* amorphous Al2O3 bearing 7.2 OH per nm², with adsorbed SiH2I2, coverage 0.90 per nm², intact: rev-vdW-DF2//r2SCAN+rVV10 (remark: not checked against measurements; partly dissociated, with a bond stretched by over 18%; one small patch, and a learned potential made the glass; the surface is metastable, as it has a lower form; a bond of the surface opens) E_slab+ads − E_slab − E_ads,free -1.15 eV
* Zr(NEtMe)4 adsorbed on bare Ge(100), with buckled dimers (p(2×2)), coverage 0.39 per nm², intact: HSE06-D3//r2SCAN+rVV10 (remark: the same calculation in r2SCAN+rVV10 missed its lab check) E_slab+ads − E_slab − E_ads,free -2.89 eV
* SiCl3OC(CH3)(CHC(CH3)(O)) surface species on (011)-oriented, Si-terminated IrSi (axes chosen so that b < a < c): rev-vdW-DF2 (remark: this method missed its lab check; a lower, chelated state may have been missed) chemisorption or physisorption energy (negative if bound) -2.17 eV, formation energy with gas-phase CH4, H2O, SiH4, HCl and H2 molecules as reference 0.34 eV
* SiCl4(ads) on bare monoclinic-phase ZrO2(-111), coverage 0.75 per nm², intact: r2SCAN+rVV10 (remark: not checked against measurements; at best metastable, as a reacted form is lower in r2SCAN+rVV10) E_slab+ads − E_slab − E_ads,free -1.73 eV
* ClF3 adsorbed on 4H-SiC(0001) with monolayer OH termination of the top Si atoms, coverage 1.02 per nm², intact: ωB97M-V//r2SCAN+rVV10 (remark: not checked against measurements; an idealized termination) E_slab+ads − E_slab − E_ads,free -0.38 eV
* SiCl3OCH(CH3)2 adsorbed on C54-TiSi2(111) with Si termination: optB88-vdW//rev-vdW-DF2 (remark: the same calculation in rev-vdW-DF2 missed its lab check) chemisorption or physisorption energy (negative if bound) -0.74 eV, formation energy with gas-phase CH4, H2O, SiH4, HCl and H2 molecules as reference -2.16 eV
* SiHMe3 adsorbed on amorphous Si3N4 with 4.3 NH2 and 4.3 NH per nm², coverage 0.86 per nm², intact: RPBE-D3//r2SCAN+rVV10 (remark: not checked against measurements; one small patch, and a learned potential made the glass; the surface is metastable, as it has a lower form; at best metastable, as a reacted form is lower in r2SCAN+rVV10) E_slab+ads − E_slab − E_ads,free -0.49 eV
* Ti(OiPr)4 adsorbed on bare β-Ga2O3(010), coverage 0.49 per nm², intact: rev-vdW-DF2//r2SCAN+rVV10 (remark: not checked against measurements; the surface is metastable, as it has a lower form) E_slab+ads − E_slab − E_ads,free -4.04 eV
* CF2 adsorbate on a clean In0.5Ga0.5As(110) substrate, coverage 0.69 per nm², intact: r2SCAN+rVV10 (remark: this method missed its lab check; the alloy is an ordered stand-in; a bond of the surface opens) E_slab+ads − E_slab − E_ads,free -1.50 eV
* N2 adsorbate on a clean RuAl(110) substrate, coverage 1.00 per nm², intact: r2SCAN+rVV10 (remark: this method missed its lab check) E_slab+ads − E_slab − E_ads,free -0.99 eV
* Ta(NMe2)5 adsorbed on dried amorphous SiO2, with strained, exposed Si and 1.4 free OH per nm², coverage 0.69 per nm², intact: HSE06-D3//r2SCAN+rVV10 (remark: the same calculation in r2SCAN+rVV10 missed its lab check; one small patch, and a learned potential made the glass; the surface is metastable, as it has a lower form; at best metastable, as a reacted form is lower in r2SCAN+rVV10) E_slab+ads − E_slab − E_ads,free -1.72 eV
* atomic H adsorbed on amorphous Si2N2O with 1.7 NH2, 3.4 OH and 3.4 NH per nm², coverage 0.85 per nm²: r2SCAN+rVV10 (remark: not checked against measurements; one small patch, and a learned potential made the glass; the surface is metastable, as it has a lower form) E_slab+ads − E_slab − E_ads,free -0.17 eV, ΔE_ads relative to ½ H2(g) 2.16 eV